[r2SCAN on HSE06 geometries] bixbyite In2O3, indium-site magnesium, charge 0, spin 1/2, on the In site with 6 O at a mean 2.19 Å, about C2 symmetry, nucleus: In with 6 O at 2.12 to 2.23 Å, 2.23 Å from the atom with the most spin, mean of 2 alike (remark: a lower, rearranged state exists): NQCC of ¹¹⁵In = 130 MHz, ∫(ρ↑ − ρ↓) dV over the atom's Voronoi cell = -0.004 electrons
[HSE06] ZnGaInO4 (P2/m, No. 10), complex formed by an indium vacancy and indium-site tungsten, Ga and Zn ordered in rows, charge +1, spin 1/2, on the In site with 6 O at a mean 2.19 Å and the In site with 6 O at a mean 2.19 Å, about C1 symmetry, nucleus: In with 6 O at 2.14 to 2.22 Å, 5.06 Å from the atom with the most spin (remark: the sign means little, as η is near 1): NQCC of ¹¹⁵In = 157 MHz, nuclear quadrupole coupling asymmetry η = 0.94